Calculated properties

According to PBE+D3(BJ), a Sb atom occupying a S lattice site (next to 3 Cr) in WCrS<sub>2</sub>Se<sub>2</sub> [P3m1, no. 156] ((0001)-oriented, in-plane biaxial strain of -2%, 1 of 8 sites doped) has a lattice parameter a of 3.097 angstrom, a length of lattice vector c of 12.60 angstrom, a ⟨d⟩ from the doped site to its 3 NNs of 2.647 angstrom and a change in average atomic volume of 1.570 %.